First-principles data

## anatase TiO2, Zn_{Ti}, -1 charge state, S = 1/2, near-C2v symmetry
HSE results
remark: this charge is never the stable one
combined contribution of all oxygen atoms to the net spin magnetisation: 1.05 electrons
combined contribution of all titanium atoms to the net spin magnetisation: -0.06 electrons
combined contribution of all zinc atoms to the net spin magnetisation: 0.00 electrons